DFT results

We ran r2SCAN+rVV10 + harmonic transition-state theory on rescaled r2SCAN geometries and vibrations on interstitial F diffusion in TaB2 (tantalum diboride) in P6/mmm (in the slowest direction, along [001]) (remark: not checked against measurements; the real crystal is probably full of vacancies, unlike this ideal one; most of the impurity would be trapped at vacancies, so a measured diffusivity would be lower) and found that its log₁₀ D (D in m²/s) at 100 °C is -21.3, its log₁₀ D (D in m²/s) at 400 °C is -14.4, its log₁₀ D (D in m²/s) at 800 °C is -11.1, its apparent activation energy of the diffusion coefficient at 400 °C is 1.15 eV and its common logarithm of the diffusion frequency factor D₀ in m²/s at 400 °C is -5.7.
We ran HSE06 on r2SCAN+rVV10 geometries on layered hexagonal (held flat) AlN with Zr on 6.25% of the cation sites and compensating vacancies on 2.08% of the cation sites (clamped to the wurtzite phase's (0001) plane at +2% biaxial strain, one quasi-random Al44Zr3N48 cell) (remark: not checked against measurements) and found that its valence band offset (this phase's VBM minus the wurtzite film's, aligned on the anions) is 0.21 eV and its CBM relative to the wurtzite film's CBM (anion-aligned) is 0.14 eV.